| Formula | Symmetry | Method | Result |
|---|---|---|---|
| RuSi₃Y | I4mm | r2SCAN meta-GGA | imaginary dielectric function ε2 (interband only) at 0.5 eV 18; imaginary dielectric function ε2 (interband only) at 0.75 eV 21; imaginary dielectric function ε2 (interband only) at 1 eV 43; imaginary dielectric function ε2 (interband only) at 1.25 eV 25; imaginary dielectric function ε2 (interband only) at 1.5 eV 31; imaginary dielectric function ε2 (interband only) at 2 eV 24 |
| ZrTi2Ni4P4 | Pm | r2SCAN meta-GGA | real dielectric function ε1(633 nm) 7.1; imaginary part of the dielectric function at 633 nm 21 |
| BBa₂BrO₃ | P3̄m1 | r2SCAN meta-GGA | average Bader volume of Ba 24.7 Å^3; average Bader volume of B 1.7 Å^3; average Bader volume of O 15.6 Å^3; average Bader volume of Br 41.5 Å^3 |
| Ni6In2C | P4/mmm | r2SCAN meta-GGA | B0 177 GPa |
| F₆LiNaRu | C2/c | r²SCAN shifted to the HSE06 gap | refractive index n for 589 nm light polarised at 15° to the c axis 1.55; refractive index at 589 nm in a direction 16° from the a axis 1.60; refractive index at 589 nm in a direction 5° from the b axis 1.60 |
| HgS₂Zn | Cm | r2SCAN meta-GGA | band gap pressure coefficient 34.1 meV/GPa; calculated band gap volume deformation potential -2.31 eV; calculated rate of change of the minimum vertical gap with the natural logarithm of volume -2.31 eV; incompressibility K 67.5 GPa |
| Au₂GaSe₄Ta₂ | P3m1 | r²SCAN+rVV10 | ΔHf -0.6 eV per atom |
| Cl₅CuNp | C2/c | r²SCAN+rVV10 | effective mass of electrons 7.80 m_e |